amorphous SiO$_{2}$ with 4.1 OH groups/nm², C atom (in C5H9N2, which has no bond to the surface; bonded to 3 H and N; one of 2 alike) of reacted 1,3-dimethylimidazol-2-ylidene (turned into C5H9N2 (with H from the slab, with no bond to the surface)), coverage 0.69 per nm²
functional: PBEsol ΔSCF on r2SCAN+rVV10 geometries
remark: its lab check passed, but had no case like this; one small patch, and a learned potential made the glass; the surface is metastable, as it has a lower form; other products may be lower
carbon 1s ionisation energy referred to the adsorbate-free surface's vacuum level after calibration against a single measured line: 292.11 eV

amorphous InGaZnO4, Zn atom (bonded to 4 O; 2.86 Å from the defect) at an O vacancy holding one H (charge -1; as H on metal; the missing O was bonded to 3 In and 1 Zn; nearest metals In at 2.1 Å, Zn at 2.3 Å, In at 2.5 Å, In at 2.8 Å and Ga at 3.0 Å)
functional: HSE06 on r2SCAN geometries
remark: such values missed their lab check; a learned potential made the glass; it may ionize in a larger cell; metals trap two of the electrons, and in HSE06 such forms are almost never as stable as charge +1; includes a lasting rearrangement of the glass
C_Q(⁶⁷Zn): 18.6 MHz